{"compound": "a-Ta2O5 slab with 4.7 surface OH per nm²", "system": "reaction [C4H9S]* + Ru(EtCp)2 → EtCp* + [C4H9S]Ru(EtCp) (Ru(EtCp)2 = bis(ethylcyclopentadienyl)ruthenium) at a full inhibitor layer of butanethiol (bound by BuSH + OH* → C4H9S* + H2O; 3.1 per nm²), less one molecule per cell,, 1.27 nm² cell", "method": "r2SCAN+rVV10", "remark": "not checked against measurements; from a constrained structure, not a true saddle; one patch of a glass that a learned potential made; the products lie above the transition state; the slab has a lower form", "ETS relative to the separated reactants [eV]": 1.01}
{"compound": "adsorbed NH3 on bare Pd(111)", "system": "coverage 0.95 per nm², intact", "method": "rev-vdW-DF2", "remark": "the same calculation in r2SCAN+rVV10 missed its lab check", "energy of adsorption, negative when adsorption is favorable [eV]": -0.99}
{"compound": "outward diffusion of N at the Si-terminated hexagonal MoSi2(10-11) surface", "system": "1.4 N atoms/nm², from its most stable site up to 2.15 Å deep to that on the surface", "method": "RPBE + harmonic transition-state theory on rescaled rev-vdW-DF2 geometries and vibrations", "remark": "not checked against measurements", "log10 k (k in s⁻¹) at 200 °C": 11.8, "log10 k (k in s⁻¹) at 300 °C": 12.0, "log10 k (k in s⁻¹) at 400 °C": 12.2}
{"compound": "one Ru atom on free-standing pristine monolayer 1T-TiS2", "system": "at the transition state for passing through", "method": "r2SCAN+rVV10", "perpendicular distance from the mid-plane of the sheet [Å]": 0.43, "net Bader charge of Ru [e]": 0.23, "Ru magnetic moment (Hirshfeld) [μ_B]": 0.39, "spin moment of the whole cell (N↑ − N↓) [μ_B]": 0, "shortest Ru-S distance [Å]": 2.26, "shortest Ru-Ti distance [Å]": 2.43}
{"compound": "GaEt3 adsorbed on bare β-Ga2O3(010)", "system": "coverage 0.73 per nm², reacted: split into GaC4H10 (on O) and C2H5 (on Ga), 1 Ga-C bond opened", "method": "r2SCAN+rVV10", "remark": "not checked against measurements; the surface is metastable, as it has a lower form; other products may be lower", "energy of reactive adsorption from the gas phase, negative for exothermic adsorption [eV]": -3.91}
{"compound": "the fourth transition state in the aqueous cleavage of the Hf-O bond of Hf(OH)2F-OHf(OH)3 (a cluster model of HfO2) by H2O2 (keeping its O-O bond)", "system": "3 further explicit waters, etchant at 1 mol/L, a path on which the metal first binds the new group; at this point: Hf-O forms and H transfer", "method": "ωB97M-V/SMD//B3LYP-D4", "Wiberg index of the scissile Hf–O bond to the leaving group": 0.27, "charge of the central Hf in Knizia's intrinsic atomic orbital scheme [e]": 1.81, "IAO-derived partial atomic charge on the O being displaced [e]": -0.68, "Wiberg index of the developing Hf···O bond": 0.41}
{"compound": "wurtzite AlN with Zn on 16.7% of the cation sites and Ti on 16.7% of the cation sites", "system": "(0001) film at -3% biaxial strain, one quasi-random Al32Zn8Ti8N48 cell", "method": "r2SCAN+rVV10", "volume/cation [Å^3]": 20.98, "c/a ratio": 1.676, "u_avg (wurtzite internal parameter)": 0.3729, "mean biaxial stress (tension positive) [GPa]": -12.8}
{"compound": "(111)-oriented bixbyite Y2O3 with a bare surface", "system": "C atom (in C2H3O2; bonded to 3 H and C) of reacted acetic acid (split into C2H3O2 (on Y) and H (on O)), coverage 0.52 per nm²", "method": "PBEsol ΔSCF on r2SCAN+rVV10 geometries", "remark": "its lab check passed, but had no case like this; other products may be lower", "C 1s XPS peak position on a binding-energy scale zeroed at the adsorbate-free surface's vacuum level and calibrated with one measured line [eV]": 290.47}
{"compound": "the reaction acac* + H2O* → Hacac* + OH* on Rh(211)", "system": "Hacac: acetylacetone (enol), acac: acetylacetonate", "method": "r2SCAN+rVV10//rev-vdW-DF2", "remark": "not checked against measurements; the slab's lower magnetic state isn't used", "surface reaction energy ΔE, each adsorbate in its own cell [eV]": -0.24}
{"compound": "HEtCp molecule adsorbed on the (0001) surface of ruthenium", "system": "EtCpH: 1-ethylcyclopentadiene", "method": "detailed balance with unit sticking on rev-vdW-DF2", "remark": "this method missed its lab check on binding energies", "base-10 logarithm of the desorption rate constant in s⁻¹ at 200 °C": -7.5, "base-10 logarithm of the desorption rate constant in s⁻¹ at 300 °C": -3.0, "base-10 logarithm of the desorption rate constant in s⁻¹ at 400 °C": 0.2}
{"compound": "Si32P4O74 model of phosphosilicate glass with one phosphorus atom per eight silicon atoms", "system": "one H2 molecule, at one cell's lowest site, centred 3.06 Å from the nearest atom of the undisturbed glass, closest contact H to O 2.70 Å, at rest", "method": "r2SCAN+rVV10", "remark": "the glass is a bond-switching model", "harmonic vibrational frequency of the guest's highest mode with the glass atoms frozen [1/cm]": 4350, "rigid-host harmonic frequency ω of guest mode 2 (in descending order of frequency) [1/cm]": 280, "ω_harm of the guest (3rd highest mode, fixed host) [1/cm]": 270, "guest harm. vib. freq. (4th highest, glass fixed) [1/cm]": 230, "guest harm. vib. freq. (5th highest, glass fixed) [1/cm]": 160, "guest harm. vib. freq. (6th highest, glass fixed) [1/cm]": 120}
{"compound": "methylated a-SiO2 slab modeling SiOCH, bearing 2.8 Si-CH3 groups and 1.4 OH groups per nm²", "system": "1-hexyne adsorbed, 1.45 nm² cell", "method": "transition-state theory on r2SCAN+rVV10", "remark": "not checked against measurements; one patch of a glass that a learned potential made; the slab may have a lower form", "activation energy for molecular desorption from the Arrhenius equation at 250 °C [eV]": 0.66, "log10(ν_des / s⁻¹) for desorption of the intact molecule at 250 °C": 17.2, "150 °C rate constant for desorption as the intact molecule, as log10(k/s⁻¹)": 9.2, "250 °C rate constant for desorption as the intact molecule, as log10(k/s⁻¹)": 10.8, "350 °C rate constant for desorption as the intact molecule, as log10(k/s⁻¹)": 11.8, "450 °C rate constant for desorption as the intact molecule, as log10(k/s⁻¹)": 12.5}